DFT results

According to MACE-MPA-0 (machine-learned potential), As replacing Sb in PtSb2Zr6 (#157) (1 in 12) has a substitution energy of -0.57 eV.
At the PET-MAD-S 1.6 (machine-learned potential) level, Li replacing Hg in Cd3HgS2Se2 (#160) (1 in 4) shows a substitution energy of -1.58 eV.
According to hybrid DFT (HSE06), Hf substituting for V in V2PtSi2 (P4/mbm) (1 in 12) (remark: doubtful: it includes the strain energy of another functional's geometry) has a substitution energy of -0.66 eV.
At the DFT (r2SCAN) level, Pt replacing Ni in Ca4NiO6 (#167) (1 in 4) shows a substitution energy of 0.67 eV.